crystal & system & method & IAO charge on Zr [e] & intrinsic atomic orbital charge on the L-prolinate ligand [e] & average intrinsic atomic orbital (IAO) charge per OH ligand [e] & total IAO partial charge of the H₂O ligand [e] & net atomic charge of the most positive H from IAO population analysis [e] \\
\hline
[Zr(C₅H₈NO₂)(OH)₃(H₂O)] in water & distorted octahedral, singlet, ligand bound by 1 amine N and 1 carboxyl O; ligand, in any protonation state: L-prolinate & ωB97M-V/SMD//B3LYP-D4 with no outer waters & 1.70 & -0.47 & -0.46 & 0.15 & 0.435 \\